MoSe2/WSe2/WSe2 trilayer with AbA BaB AcA stacking (bottom to top), registry given bottom first, anions in caps, strained to a shared lattice constant a by optB86b-vdW (remark: not checked against measurements) → valence band edge Ev relative to the vacuum above the top surface -5.154 eV, CBM vs. vacuum (top surface) -4.079 eV